Simulation summary

Within r2SCAN, CoNi3Au3In3 (space group P3m1) is found to have an enthalpy of formation of -0.03 eV per atom.
orthorhombic Sc$_6$FeZn$_5$ (space group Immm, orthorhombic) was studied in r2SCAN, where its enthalpy of formation equals -0.33 eV per atom.
Within PBEsol, tetragonal AlAu$_5$P (space group P4/mmm, tetragonal) is found to have an enthalpy of formation of -0.04 eV per atom.
cubic Pt$_3$Mg$_7$ (space group Im$\bar{3}$m, cubic) was studied in PBEsol, where its enthalpy of formation equals -0.54 eV per atom.
Within HSE06, monoclinic cobalt phosphoselenide (CoPSe) (space group P2$_1$/c, monoclinic) is found to have an enthalpy of formation of -0.50 eV per atom.
Within r2SCAN, trigonal Sr$_3$In$_3$Ge$_2$TaO$_{14}$ (space group P321, trigonal) is found to have an enthalpy of formation of -2.46 eV per atom.
tetragonal YRh$_2$P$_2$ (space group P4/nmm, tetragonal) was studied in OFR2 (remark: doubtful: it includes the strain energy of another functional's geometry), where its enthalpy of formation equals -1.12 eV per atom.
monoclinic TlCu$_7$O$_4$ (space group C2/m, monoclinic) was studied in vdW-DF-cx (remark: doubtful: it includes the strain energy of another functional's geometry), where its enthalpy of formation equals -0.39 eV per atom.